Simulation summary

L12 Cu3Pt | r2SCAN | volume 12.5 Å³/atom